DFT results

r2SCAN+rVV10 gives the band of the Si-H stretch of SiH bonded to three Si (one mode per cell) at the reacting site after the step Ge2H6(g) → Ge2H5* + H* (at neighbouring atoms of two dimers in one row (bare Si and bare Ge)) on Si(001)-2×1 surface without adsorbates (2.4 nm² per periodic cell) (remark: the product may have lower forms) a mean length of the stretching bonds of 1.495 Å and a Cartesian force constant between the bond's two atoms (along the bond) of 15.8 eV/Å².
rev-vdW-DF2 gives the band of the O-H stretch of hydrogen-bonded OH bonded to Ga and In (the lower in wavenumber of 2 such; one mode per cell) at the reacting site after the step O-H* + MoO2Cl2 → O-MoO2Cl* + HCl on amorphous InGaZnO₄ slab bearing 6.9 OH per square nanometer of surface (1.2 nm² per periodic cell) (remark: one small patch, and a learned potential made the glass; the product may have lower forms) a mean length of the stretching bonds of 1.001 Å.
r2SCAN+rVV10 predicts that the band of the symmetric C-H stretch of CH3 bonded to Al and Rh (one mode per cell) at the reacting site after the step AlMe3 → AlMe2* + Me* on bare Rh(111) (1.0 nm² cell) (remark: the product may have lower forms) has a mean length of the stretching bonds of 1.099 Å and a Cartesian force constant between the bond's two atoms (along the bond) of 28.7 eV/Å².
r2SCAN+rVV10 predicts that the band of the Si-O stretch of OH bonded to Si (the higher in wavenumber of 2 such; one mode per cell) at the reacting site after the step Mg-O-H* + Hf(NMe2)4 → Mg-O-Hf(NMe2)3* + HNMe2 (earlier: MgCp2 binds at O-H and loses Cp as CpH, then H2O replaces the grafted group's Cp with OH, releasing CpH) on hydroxylated α-cristobalite SiO₂(101) (single silanols, 4.9 OH/nm²) (1.6 nm² per periodic cell) (remark: the product may have lower forms) has a mean length of the stretching bonds of 1.605 Å and a Cartesian force constant between the bond's two atoms (along the bond) of 29.6 eV/Å².
rev-vdW-DF2 gives the band of the C-H stretch of CH3 bonded to Ga and Mo (the lower in wavenumber of 2 such; one mode per cell) at the reacting site after the step GaMe3 → GaMe2* + Me* on bare Mo(110) (1.1 nm² cell) (remark: the product may have lower forms) a mean length of the stretching bonds of 1.116 Å.
r2SCAN+rVV10 gives the band of the N-H stretch of NH bonded to two Si (5 modes per cell) at the reacting site before the step N-H* + HfCl4 → N-HfCl3* + HCl on β-Si3N4(10-10) with 4.5 NH2 and 4.5 NH per nm² (1.3 nm² cell) a mean length of the stretching bonds of 1.013 Å and a Cartesian force constant between the bond's two atoms (along the bond) of 41.1 eV/Å².
r2SCAN+rVV10 gives the band of the antisymmetric C-H stretch of CH3 bonded to N (the lower in wavenumber of 2 such; 2 modes per cell) at the reacting site after the step SiMe3(NMe2) → SiMe3* + NMe2* on Ru(0001) with 0.25 ML of O in hcp hollows, (2×2) (1.0 nm² per periodic cell) (remark: the product may have lower forms) a mean length of the stretching bonds of 1.098 Å and a Cartesian force constant between the bond's two atoms (along the bond) of 28.6 eV/Å².
r2SCAN+rVV10 gives the band of the Hf-O stretch of O bonded to two Hf and Ru (the lower in wavenumber of 2 such; one mode per cell) at the reacting site after the step O-H* + RuCp2 → O-Ru(C5H5)* + CpH on hydroxylated monoclinic HfO₂(1̄11) with terminal and bridging OH densities of 2.3 and 2.3 nm⁻² respectively (1.3 nm² per periodic cell) (remark: the product may have lower forms) a mean length of the stretching bonds of 2.047 Å and a Cartesian force constant between the bond's two atoms (along the bond) of 9.3 eV/Å².